Calculated properties

Within DFT-r2SCAN, Ti3Cu4In2 in P-3m1 (remark: metallic, and in good metals electrons carry most of the heat) is found to have a K/G of 2.19, a longitudinal speed of sound of 5.14 km s⁻¹, a sound velocity v_T (shear mode) of 2.74 km s⁻¹, a v_m of 3.06 km s⁻¹, a Debye temperature T_D of 367 K and a κ_ph,min of 0.96 W/(m K).
Within DFT-r2SCAN, MgCu in Pm-3m, no. 221 (remark: metallic, and in good metals electrons carry most of the heat) is found to have a K/G of 1.84, a longitudinal speed of sound of 5.25 km s⁻¹, a sound velocity v_T (shear mode) of 2.95 km s⁻¹, a v_m of 3.28 km s⁻¹, a Debye temperature T_D of 395 K and a κ_ph,min of 1.0 W/(m K).
SrRhSbO6 in P312, no. 149 was studied in DFT-r2SCAN, where its K/G equals 2.35, its longitudinal speed of sound equals 5.46 km s⁻¹, its sound velocity v_T (shear mode) equals 2.84 km s⁻¹, its v_m equals 3.18 km s⁻¹, its Debye temperature T_D equals 391 K and its κ_ph,min equals 1.1 W/(m K).
BaCa2Ti2O7 in I4/mmm, no. 139 was studied in DFT-r2SCAN, where its K/G equals 1.68, its longitudinal speed of sound equals 7.85 km s⁻¹, its sound velocity v_T (shear mode) equals 4.53 km s⁻¹, its v_m equals 5.03 km s⁻¹, its Debye temperature T_D equals 643 K and its κ_ph,min equals 1.7 W/(m K).
Ta3Nb2Pt in P4/mmm, no. 123 was studied in DFT-r2SCAN (remark: metallic, and in good metals electrons carry most of the heat), where its K/G equals 3.84, its longitudinal speed of sound equals 4.45 km s⁻¹, its sound velocity v_T (shear mode) equals 1.96 km s⁻¹, its v_m equals 2.21 km s⁻¹, its Debye temperature T_D equals 253 K and its κ_ph,min equals 0.69 W/(m K).
Within r2SCAN+rVV10, C8H12I2 in C2/c, no. 15 is found to have a K/G of 1.86, a longitudinal speed of sound of 2.53 km s⁻¹, a sound velocity v_T (shear mode) of 1.42 km s⁻¹, a v_m of 1.58 km s⁻¹, a Debye temperature T_D of 208 K and a κ_ph,min of 0.58 W/(m K).
CaPdPt2Si2 in P-3m1, no. 164 was studied in DFT-r2SCAN (remark: metallic, and in good metals electrons carry most of the heat), where its K/G equals 2.57, its longitudinal speed of sound equals 4.34 km s⁻¹, its sound velocity v_T (shear mode) equals 2.20 km s⁻¹, its v_m equals 2.46 km s⁻¹, its Debye temperature T_D equals 283 K and its κ_ph,min equals 0.72 W/(m K).
Within r2SCAN+rVV10, H3PO4 in P21/c is found to have a K/G of 1.41, a longitudinal speed of sound of 4.28 km s⁻¹, a sound velocity v_T (shear mode) of 2.58 km s⁻¹, a v_m of 2.86 km s⁻¹, a Debye temperature T_D of 402 K and a κ_ph,min of 1.2 W/(m K).
Within r2SCAN+U, MgFe3(PO4)3 in P1, no. 1 is found to have a K/G of 1.35, a longitudinal speed of sound of 3.82 km s⁻¹, a sound velocity v_T (shear mode) of 2.33 km s⁻¹, a v_m of 2.57 km s⁻¹, a Debye temperature T_D of 320 K and a κ_ph,min of 0.82 W/(m K).
Within DFT-r2SCAN, Mg2Rh3Sn in Cmmm (remark: metallic, and in good metals electrons carry most of the heat) is found to have a K/G of 1.79, a longitudinal speed of sound of 5.48 km s⁻¹, a sound velocity v_T (shear mode) of 3.10 km s⁻¹, a v_m of 3.45 km s⁻¹, a Debye temperature T_D of 414 K and a κ_ph,min of 1.1 W/(m K).
Within DFT-r2SCAN, Rh2AgZn9 in P4/mmm, no. 123 (remark: metallic, and in good metals electrons carry most of the heat) is found to have a K/G of 2.77, a longitudinal speed of sound of 4.63 km s⁻¹, a sound velocity v_T (shear mode) of 2.29 km s⁻¹, a v_m of 2.57 km s⁻¹, a Debye temperature T_D of 318 K and a κ_ph,min of 0.89 W/(m K).
BeGeAsP in I212121 was studied in DFT-r2SCAN, where its K/G equals 1.30, its longitudinal speed of sound equals 6.36 km s⁻¹, its sound velocity v_T (shear mode) equals 3.92 km s⁻¹, its v_m equals 4.32 km s⁻¹, its Debye temperature T_D equals 486 K and its κ_ph,min equals 1.1 W/(m K).
Within DFT-r2SCAN, RbTe2O6 in Fd-3m, no. 227 (remark: metallic, and in good metals electrons carry most of the heat) is found to have a K/G of 1.95, a longitudinal speed of sound of 6.16 km s⁻¹, a sound velocity v_T (shear mode) of 3.40 km s⁻¹, a v_m of 3.79 km s⁻¹, a Debye temperature T_D of 451 K and a κ_ph,min of 1.2 W/(m K).
Within DFT-r2SCAN, Cu2Au7 in P-31m, no. 162 (remark: metallic, and in good metals electrons carry most of the heat) is found to have a K/G of 6.24, a longitudinal speed of sound of 3.30 km s⁻¹, a sound velocity v_T (shear mode) of 1.20 km s⁻¹, a v_m of 1.36 km s⁻¹, a Debye temperature T_D of 160 K and a κ_ph,min of 0.49 W/(m K).
Within r2SCAN+rVV10, B2 CsCl is found to have a K/G of 1.64, a longitudinal speed of sound of 3.06 km s⁻¹, a sound velocity v_T (shear mode) of 1.77 km s⁻¹, a v_m of 1.97 km s⁻¹, a Debye temperature T_D of 181 K and a κ_ph,min of 0.35 W/(m K). As measured, it has a longitudinal speed of sound of 2.809 km/s (CsCl type, 298 K, Hill average from single-crystal constants, ultrasonic pulse), a transverse speed of sound of 1.586 km/s (CsCl type, 298 K, Hill average from single-crystal constants, ultrasonic pulse) and a Debye temperature of 175 K (from measurements near half the Debye temperature).
Er(OH)3 in P63/m was studied in DFT-r2SCAN, where its K/G equals 2.30, its longitudinal speed of sound equals 4.74 km s⁻¹, its sound velocity v_T (shear mode) equals 2.48 km s⁻¹, its v_m equals 2.78 km s⁻¹, its Debye temperature T_D equals 409 K and its κ_ph,min equals 1.3 W/(m K).